Computed values

VCuPd2 [P4/mmm] | r²SCAN (remark: doubtful: the cell and its end members may not have kept one structure) | mixing energy relative to VCu3 and VPd3 in the P4/mmm structure -67.25 meV/atom